Formula, System, Theory, Remark, Ground-state IAO charge of Al [e]
a-Al₂O₃/a-InGaZnO₄ stack, Al atom (bonded to 1 F at 1.76 Å and 4 O at 1.78 to 2.03 Å; bonded to the added F; 0.7 Å into the amorphous Al2O3 from the interface) at an O vacancy with added H and F (charge +2; 0.6 Å into the amorphous InGaZnO4 from the interface) in a stack, HSE06 hybrid DFT, one small model of the interface; includes a wider rearrangement of the stack; an unsure alignment, 1.32
a-Al₂O₃ on (-201)-oriented β-Ga₂O₃, Al atom (bonded to 5 O at 1.77 to 1.91 Å; 1.7 Å from the defect's centre; 4.1 Å into the amorphous Al2O3 from the interface) at an O vacancy (charge +2; 2.6 Å into the amorphous Al2O3 from the interface) in a stack, HSE06 hybrid DFT, one small model of the interface; the glass has partly ordered; includes a wider rearrangement of the stack, 1.33